Relaxed structures from a DFT study of Ti on Si's site at the 90° Shockley partial in Si (Fd-3m)

They can include metastable forms and reference structures, such as a clean host or a free molecule. Learned potentials proposed many of the starting structures, and made any amorphous part.

The defect in the dipole's cell (Si575Ti), relaxed in r2SCAN:
576
Lattice="18.8433 -18.9121 -0.0004 21.0148 18.9121 -0.0003 0 0 15.3992" pbc="T T T"
Si 23.086 -12.99 0.045
Si 18.676 -12.201 0.042
Si 25.258 -12.157 0.035
Si 11.947 -9.824 0.034
Si 14.182 -9.032 0
Si 9.705 -5.785 0.048
Si 30.734 5.899 0.023
Si 28.491 9.864 0.032
Si 15.169 12.17 0.038
Si 21.754 12.212 0.042
Si 17.344 12.999 0.046
Si 21.015 -16.151 0.108
Si 16.572 -15.349 0.099
Si 16.462 -12.989 0.052
Si 7.473 -6.651 0.053
Si 9.695 -3.369 0.069
Si 31.771 -2.875 0.132
Si 5.067 -2.746 0.112
Si 35.38 2.754 0.122
Si 8.649 2.898 0.128
Ti 30.698 3.337 0.113
Si 4.346 3.569 0.104
Si 32.976 6.698 0.053
Si 23.969 12.999 0.05
Si 17.247 15.35 0.105
Si 23.871 15.359 0.098
Si 19.423 16.161 0.109
Si 37.953 -0.394 0.203
Si 2.485 0.404 0.201
Si 4.741 -0.391 0.265
Si 35.696 0.397 0.277
Si 9.09 0.62 0.534
Si 31.338 -0.59 0.558
Si 29.053 -0.608 1.42
Si 11.36 0.63 1.422
Si 15.741 -0.394 1.686
Si 22.404 -0.387 1.748
Si 18.002 0.396 1.747
Si 24.663 0.401 1.686
Si 26.37 -5.924 1.84
Si 26.43 -3.585 1.799
Si 13.147 -3.471 1.822
Si 19.895 -3.541 1.822
Si 28.646 -2.894 1.784
Si 15.447 -2.739 1.815
Si 22.13 -2.737 1.811
Si 18.28 2.745 1.809
Si 24.947 2.75 1.819
Si 11.776 2.911 1.781
Si 27.244 3.477 1.813
Si 13.989 3.597 1.798
Si 20.515 3.551 1.82
Si 14.053 5.936 1.838
Si 15.299 -9.835 1.93
Si 21.949 -9.843 1.916
Si 28.521 -9.796 1.861
Si 17.53 -9.052 1.918
Si 24.144 -9.037 1.905
Si 30.738 -6.787 1.858
Si 17.559 -6.689 1.873
Si 24.164 -6.693 1.862
Si 13.085 -5.851 1.879
Si 19.791 -5.9 1.864
Si 20.628 5.91 1.862
Si 27.338 5.861 1.867
Si 16.258 6.705 1.861
Si 22.861 6.701 1.871
Si 9.687 6.8 1.857
Si 16.281 9.049 1.905
Si 22.897 9.064 1.916
Si 11.905 9.81 1.862
Si 25.129 9.848 1.928
Si 18.477 9.854 1.916
Si 17.708 -16.142 2.035
Si 19.902 -15.348 2.025
Si 13.1 -13.013 1.987
Si 19.791 -12.992 1.974
Si 15.326 -12.206 1.971
Si 21.988 -12.197 1.964
Si 10.815 -9.021 1.96
Si 10.827 -6.617 1.961
Si 32.916 -5.979 1.968
Si 6.317 -5.883 1.984
Si 32.857 -3.646 2.043
Si 6.244 -3.512 2.024
Si 34.998 -2.778 2.047
Si 8.465 -2.647 2.03
Si 5.442 2.769 2.04
Si 7.57 3.662 2.041
Si 7.51 5.993 1.966
Si 29.594 6.649 1.957
Si 29.604 9.05 1.965
Si 18.442 12.208 1.966
Si 25.106 12.219 1.969
Si 20.64 13.003 1.974
Si 20.536 15.358 2.026
Si 22.733 16.152 2.031
Si 1.415 -0.4 2.12
Si 39.023 0.41 2.123
Si 32.083 2.575 2.122
Si 34.243 3.528 2.054
Si 34.652 -0.438 2.23
Si 5.807 0.423 2.214
Si 8.087 -0.31 2.393
Si 32.379 0.257 2.444
Si 12.372 -0.303 3.416
Si 28.044 0.316 3.414
Si 25.749 -0.395 3.584
Si 14.665 0.407 3.586
Si 29.646 -3.751 3.734
Si 16.549 -3.538 3.746
Si 23.2 -3.529 3.738
Si 18.809 -2.75 3.743
Si 25.422 -2.739 3.715
Si 12.023 -2.644 3.739
Si 19.076 -0.399 3.679
Si 21.33 0.408 3.679
Si 28.399 2.657 3.723
Si 14.995 2.75 3.714
Si 21.595 2.76 3.744
Si 17.216 3.541 3.738
Si 23.853 3.549 3.749
Si 10.774 3.759 3.731
Si 18.643 -9.838 3.848
Si 25.227 -9.824 3.834
Si 20.856 -9.046 3.836
Si 27.423 -9.05 3.789
Si 14.198 -6.666 3.808
Si 20.885 -6.688 3.793
Si 27.424 -6.73 3.769
Si 29.643 -6.055 3.771
Si 16.452 -5.901 3.793
Si 23.099 -5.885 3.782
Si 17.322 5.897 3.781
Si 23.969 5.911 3.79
Si 10.78 6.064 3.77
Si 12.999 6.741 3.768
Si 19.537 6.701 3.791
Si 26.226 6.675 3.8
Si 13.002 9.061 3.789
Si 19.57 9.059 3.836
Si 26.254 9.057 3.847
Si 15.198 9.837 3.834
Si 21.785 9.852 3.846
Si 16.465 -12.985 3.904
Si 23.086 -12.991 3.895
Si 18.679 -12.198 3.893
Si 25.258 -12.157 3.885
Si 11.931 -9.847 3.883
Si 14.17 -9.047 3.85
Si 7.472 -6.648 3.905
Si 9.705 -5.785 3.898
Si 9.695 -3.369 3.919
Si 30.741 3.377 3.915
Si 30.724 5.796 3.885
Si 32.954 6.666 3.903
Si 28.49 9.868 3.887
Si 15.169 12.17 3.887
Si 21.754 12.212 3.893
Si 17.345 12.996 3.9
Si 23.969 12.999 3.9
Si 23.871 15.359 3.948
Si 21.014 -16.151 3.959
Si 16.59 -15.343 3.962
Si 31.777 -2.907 3.992
Si 5.067 -2.746 3.962
Si 35.405 2.761 3.984
Si 8.649 2.898 3.977
Si 4.346 3.569 3.955
Si 17.248 15.346 3.964
Si 19.423 16.16 3.961
Si 4.741 -0.391 4.115
Si 37.958 -0.395 4.058
Si 2.485 0.404 4.052
Si 35.706 0.4 4.127
Si 31.334 -0.637 4.414
Si 9.09 0.62 4.383
Si 29.056 -0.621 5.27
Si 11.359 0.629 5.271
Si 15.739 -0.395 5.536
Si 24.674 0.406 5.534
Si 26.429 -3.586 5.648
Si 28.643 -2.902 5.633
Si 22.411 -0.385 5.596
Si 18 0.396 5.597
Si 11.775 2.911 5.631
Si 13.988 3.598 5.647
Si 28.521 -9.796 5.711
Si 30.739 -6.787 5.709
Si 17.559 -6.69 5.723
Si 24.164 -6.692 5.712
Si 13.084 -5.853 5.728
Si 19.792 -5.899 5.713
Si 26.37 -5.924 5.689
Si 13.146 -3.473 5.671
Si 19.898 -3.54 5.671
Si 15.446 -2.741 5.665
Si 22.134 -2.734 5.66
Si 18.278 2.745 5.66
Si 24.971 2.751 5.659
Si 27.276 3.483 5.66
Si 20.512 3.552 5.672
Si 14.052 5.936 5.688
Si 20.628 5.911 5.711
Si 27.339 5.863 5.721
Si 16.257 6.706 5.71
Si 22.862 6.702 5.72
Si 9.688 6.8 5.707
Si 11.905 9.809 5.712
Si 13.095 -13.017 5.834
Si 19.793 -12.991 5.824
Si 15.322 -12.208 5.821
Si 21.989 -12.196 5.814
Si 15.296 -9.837 5.78
Si 21.95 -9.842 5.766
Si 17.528 -9.053 5.767
Si 10.814 -9.025 5.808
Si 24.145 -9.036 5.754
Si 10.826 -6.619 5.81
Si 32.92 -5.987 5.822
Si 6.316 -5.881 5.835
Si 7.51 5.993 5.816
Si 29.599 6.626 5.8
Si 16.28 9.049 5.755
Si 29.61 9.034 5.806
Si 22.897 9.065 5.766
Si 25.129 9.848 5.777
Si 18.477 9.854 5.767
Si 18.442 12.207 5.818
Si 25.106 12.219 5.819
Si 20.639 13.003 5.824
Si 17.715 -16.141 5.892
Si 19.908 -15.346 5.88
Si 32.862 -3.658 5.903
Si 6.244 -3.51 5.874
Si 34.988 -2.76 5.894
Si 8.465 -2.647 5.88
Si 31.962 2.658 5.888
Si 5.444 2.77 5.889
Si 34.187 3.523 5.875
Si 7.571 3.662 5.89
Si 20.536 15.359 5.878
Si 22.733 16.152 5.882
Si 1.417 -0.4 5.972
Si 39.026 0.41 5.975
Si 34.625 -0.412 6.071
Si 5.808 0.423 6.064
Si 8.087 -0.31 6.243
Si 32.343 0.321 6.256
Si 12.371 -0.304 7.266
Si 28.046 0.314 7.266
Si 25.75 -0.395 7.434
Si 14.663 0.406 7.435
Si 19.078 -0.399 7.527
Si 21.333 0.409 7.526
Si 27.424 -9.047 7.638
Si 20.885 -6.688 7.642
Si 27.426 -6.727 7.618
Si 29.645 -6.05 7.621
Si 16.452 -5.901 7.642
Si 23.099 -5.885 7.631
Si 29.65 -3.745 7.584
Si 16.549 -3.538 7.595
Si 23.201 -3.528 7.588
Si 18.81 -2.75 7.591
Si 25.423 -2.738 7.564
Si 12.023 -2.645 7.588
Si 14.991 2.75 7.563
Si 28.396 2.657 7.582
Si 21.604 2.761 7.589
Si 17.211 3.542 7.586
Si 23.867 3.549 7.589
Si 10.774 3.759 7.582
Si 17.321 5.898 7.63
Si 23.969 5.912 7.639
Si 10.78 6.064 7.62
Si 12.999 6.741 7.618
Si 19.536 6.701 7.64
Si 13.003 9.061 7.639
Si 23.088 -12.989 7.745
Si 18.675 -12.2 7.742
Si 25.26 -12.156 7.735
Si 11.93 -9.848 7.733
Si 18.64 -9.84 7.697
Si 25.228 -9.822 7.684
Si 14.169 -9.047 7.7
Si 20.855 -9.047 7.685
Si 14.197 -6.666 7.657
Si 9.704 -5.786 7.747
Si 30.719 5.798 7.743
Si 26.225 6.676 7.652
Si 19.57 9.059 7.686
Si 26.255 9.057 7.697
Si 15.2 9.834 7.687
Si 21.784 9.853 7.695
Si 28.494 9.859 7.729
Si 15.171 12.167 7.742
Si 21.753 12.213 7.742
Si 17.342 13.003 7.749
Si 23.968 13 7.75
Si 21.022 -16.15 7.809
Si 16.561 -15.347 7.8
Si 16.46 -12.988 7.752
Si 7.474 -6.653 7.751
Si 9.694 -3.37 7.768
Si 31.776 -2.885 7.835
Si 5.066 -2.744 7.811
Si 35.361 2.759 7.817
Si 8.649 2.898 7.828
Si 30.727 3.382 7.771
Si 4.351 3.571 7.805
Si 32.951 6.664 7.752
Si 17.242 15.356 7.81
Si 23.871 15.359 7.798
Si 19.419 16.163 7.81
Si 37.948 -0.392 7.904
Si 2.487 0.404 7.902
Si 4.742 -0.39 7.966
Si 35.689 0.403 7.973
Si 31.336 -0.606 8.246
Si 9.09 0.62 8.233
Si 29.06 -0.617 9.122
Si 11.359 0.63 9.121
Si 15.739 -0.395 9.384
Si 22.409 -0.386 9.444
Si 17.999 0.396 9.444
Si 24.671 0.405 9.383
Si 26.371 -5.923 9.538
Si 26.431 -3.585 9.498
Si 13.146 -3.473 9.521
Si 19.897 -3.54 9.52
Si 28.646 -2.899 9.483
Si 15.446 -2.741 9.513
Si 22.133 -2.735 9.508
Si 18.275 2.745 9.505
Si 24.965 2.751 9.509
Si 11.775 2.911 9.481
Si 27.269 3.483 9.514
Si 13.989 3.598 9.498
Si 20.508 3.552 9.512
Si 14.053 5.936 9.539
Si 15.296 -9.836 9.63
Si 21.95 -9.842 9.615
Si 28.522 -9.796 9.561
Si 17.528 -9.053 9.616
Si 24.145 -9.035 9.604
Si 30.739 -6.785 9.558
Si 17.559 -6.69 9.572
Si 24.165 -6.692 9.561
Si 13.084 -5.853 9.577
Si 19.792 -5.899 9.562
Si 20.627 5.911 9.559
Si 27.336 5.864 9.574
Si 16.258 6.705 9.562
Si 22.86 6.703 9.567
Si 9.688 6.8 9.557
Si 16.281 9.048 9.607
Si 22.896 9.066 9.613
Si 11.905 9.811 9.562
Si 25.128 9.849 9.625
Si 18.477 9.856 9.616
Si 17.711 -16.14 9.726
Si 19.905 -15.346 9.721
Si 13.094 -13.014 9.684
Si 19.793 -12.991 9.672
Si 15.322 -12.207 9.67
Si 21.989 -12.196 9.663
Si 10.814 -9.024 9.658
Si 10.826 -6.619 9.659
Si 32.917 -5.978 9.67
Si 6.316 -5.88 9.679
Si 32.856 -3.646 9.748
Si 6.244 -3.509 9.721
Si 34.985 -2.754 9.745
Si 8.466 -2.647 9.729
Si 31.958 2.661 9.734
Si 5.445 2.77 9.741
Si 34.184 3.526 9.73
Si 7.572 3.663 9.741
Si 7.511 5.994 9.666
Si 29.595 6.634 9.654
Si 29.608 9.039 9.655
Si 18.441 12.21 9.666
Si 25.106 12.22 9.668
Si 20.639 13.004 9.674
Si 20.534 15.36 9.726
Si 22.732 16.153 9.731
Si 1.414 -0.399 9.819
Si 39.021 0.411 9.821
Si 34.619 -0.407 9.924
Si 5.809 0.423 9.914
Si 8.088 -0.31 10.093
Si 32.335 0.325 10.109
Si 12.372 -0.303 11.116
Si 28.041 0.311 11.115
Si 25.745 -0.397 11.284
Si 14.665 0.407 11.285
Si 29.65 -3.745 11.434
Si 16.548 -3.538 11.444
Si 23.198 -3.53 11.437
Si 18.808 -2.751 11.44
Si 25.421 -2.741 11.413
Si 12.024 -2.644 11.438
Si 19.073 -0.4 11.374
Si 21.326 0.408 11.372
Si 28.383 2.654 11.436
Si 14.995 2.75 11.414
Si 21.586 2.76 11.431
Si 17.216 3.54 11.437
Si 23.839 3.551 11.425
Si 10.774 3.76 11.432
Si 18.642 -9.838 11.546
Si 25.228 -9.823 11.533
Si 14.17 -9.046 11.55
Si 20.856 -9.046 11.535
Si 27.424 -9.047 11.488
Si 14.197 -6.665 11.507
Si 20.885 -6.688 11.492
Si 27.426 -6.728 11.467
Si 29.646 -6.05 11.471
Si 16.451 -5.901 11.492
Si 23.098 -5.886 11.48
Si 17.322 5.897 11.481
Si 23.964 5.913 11.486
Si 10.781 6.065 11.47
Si 12.999 6.742 11.468
Si 19.537 6.7 11.49
Si 26.22 6.678 11.502
Si 13.002 9.062 11.489
Si 19.571 9.059 11.535
Si 26.252 9.06 11.545
Si 15.199 9.838 11.536
Si 21.785 9.852 11.545
Si 16.583 -15.343 11.641
Si 16.466 -12.984 11.599
Si 23.087 -12.99 11.594
Si 18.679 -12.198 11.591
Si 25.259 -12.156 11.585
Si 11.931 -9.845 11.583
Si 7.471 -6.644 11.597
Si 9.705 -5.784 11.596
Si 9.695 -3.369 11.618
Si 30.714 3.397 11.612
Si 30.716 5.811 11.594
Si 32.952 6.668 11.603
Si 28.487 9.873 11.572
Si 15.169 12.172 11.589
Si 21.754 12.212 11.591
Si 17.342 13.004 11.597
Si 23.969 13 11.599
Si 23.871 15.359 11.647
Si 21.014 -16.151 11.656
Si 31.774 -2.879 11.686
Si 5.067 -2.746 11.661
Si 35.394 2.764 11.652
Si 8.65 2.899 11.678
Si 4.346 3.57 11.654
Si 17.242 15.357 11.658
Si 19.42 16.163 11.659
Si 4.741 -0.391 11.815
Si 37.95 -0.392 11.752
Si 2.484 0.404 11.75
Si 35.694 0.406 11.821
Si 31.326 -0.6 12.104
Si 9.091 0.62 12.083
Si 29.044 -0.624 12.975
Si 11.36 0.63 12.971
Si 15.74 -0.394 13.235
Si 24.657 0.401 13.228
Si 26.424 -3.591 13.347
Si 28.64 -2.906 13.332
Si 22.399 -0.388 13.291
Si 18.002 0.396 13.295
Si 24.925 2.751 13.339
Si 11.776 2.911 13.331
Si 27.208 3.48 13.338
Si 13.99 3.598 13.347
Si 28.521 -9.795 13.411
Si 30.738 -6.784 13.409
Si 17.559 -6.689 13.422
Si 24.162 -6.695 13.41
Si 13.085 -5.851 13.427
Si 19.791 -5.9 13.412
Si 26.368 -5.927 13.388
Si 13.147 -3.471 13.371
Si 19.894 -3.541 13.369
Si 15.447 -2.739 13.364
Si 22.128 -2.738 13.357
Si 18.28 2.745 13.358
Si 20.514 3.551 13.368
Si 14.053 5.936 13.388
Si 20.627 5.91 13.41
Si 27.33 5.862 13.422
Si 16.258 6.705 13.411
Si 22.86 6.702 13.419
Si 9.688 6.8 13.407
Si 11.905 9.811 13.412
Si 13.103 -13.005 13.533
Si 19.791 -12.992 13.523
Si 15.329 -12.203 13.518
Si 21.988 -12.197 13.513
Si 15.3 -9.832 13.479
Si 21.948 -9.844 13.465
Si 17.53 -9.051 13.466
Si 10.814 -9.021 13.508
Si 24.144 -9.038 13.453
Si 10.827 -6.617 13.509
Si 32.916 -5.977 13.52
Si 6.317 -5.883 13.532
Si 32.047 2.661 13.503
Si 7.51 5.994 13.516
Si 29.582 6.662 13.491
Si 16.281 9.049 13.455
Si 22.897 9.065 13.464
Si 29.599 9.058 13.495
Si 25.128 9.849 13.477
Si 18.478 9.854 13.465
Si 18.442 12.208 13.514
Si 25.106 12.22 13.518
Si 20.64 13.003 13.523
Si 17.708 -16.141 13.58
Si 19.902 -15.347 13.573
Si 32.855 -3.645 13.598
Si 6.244 -3.511 13.573
Si 34.987 -2.757 13.595
Si 8.465 -2.647 13.579
Si 5.442 2.77 13.589
Si 34.239 3.536 13.565
Si 7.57 3.662 13.59
Si 20.536 15.359 13.574
Si 22.733 16.153 13.58
Si 1.414 -0.399 13.669
Si 39.022 0.41 13.67
Si 34.628 -0.408 13.773
Si 5.807 0.423 13.763
Si 8.087 -0.31 13.943
Si 32.348 0.332 13.957
Si 12.373 -0.303 14.966
Si 27.978 0.26 14.963
Si 25.705 -0.433 15.132
Si 14.666 0.407 15.135
Si 19.078 -0.398 15.227
Si 21.332 0.409 15.226
Si 28.248 2.587 15.244
Si 27.423 -9.048 15.338
Si 20.879 -6.695 15.342
Si 27.425 -6.728 15.318
Si 29.644 -6.05 15.321
Si 16.456 -5.895 15.342
Si 23.092 -5.896 15.331
Si 29.648 -3.744 15.285
Si 16.551 -3.534 15.295
Si 23.184 -3.544 15.288
Si 25.401 -2.765 15.264
Si 18.811 -2.748 15.292
Si 12.023 -2.645 15.288
Si 14.995 2.75 15.264
Si 21.599 2.76 15.29
Si 17.216 3.541 15.287
Si 23.859 3.549 15.291
Si 10.774 3.759 15.281
Si 17.322 5.897 15.33
Si 23.966 5.912 15.339
Si 10.78 6.064 15.319
Si 12.999 6.741 15.318
Si 19.537 6.7 15.341
Si 13.002 9.061 15.339
Si 18.639 -9.842 15.397
Si 25.227 -9.823 15.384
Si 20.853 -9.051 15.385
Si 14.204 -6.655 15.357
Si 26.221 6.678 15.352
Si 19.571 9.059 15.385
Si 26.253 9.059 15.397
Si 15.199 9.837 15.385
Si 21.785 9.852 15.395
